compound & space group & system & theory & substitutional energy [eV] \\
\hline
Cu7Zn & P2/m & Cd substituting for Cu (site 1 of 5), 1 in 28 & DFT-PBEsol & 0.65 \\